Calculated properties

r²SCAN+rVV10 gives SrMgAg2Zn2 (P-3m1) an average volume per atom of 21.3 Å^3/atom.